Simulation summary

Formula & Space group & System & Method & Remark & ⁵⁷Fe hyperfine coupling constant A_1 (principal values A_1, A_2, A_3 in order of increasing magnitude) [MHz] & Principal value of A(⁵⁷Fe) with the middle absolute value [MHz] & Largest-magnitude principal value of the ⁵⁷Fe hyperfine tensor [MHz] & Core polarisation contribution to the ⁵⁷Fe Fermi contact coupling [MHz] \\
\hline
BN & F-43m, #216 & Fe_{B}, charge -1, spin 2, about D2d symmetry, nucleus: Fe with 4 N at 1.84 Å, part of the defect and with the most spin & DFT-HSE06 & transition-metal guests' couplings missed their lab check; the orbital term is left out, and may be large & 0.41 & -16.5 & -16.5 & -25.7 \\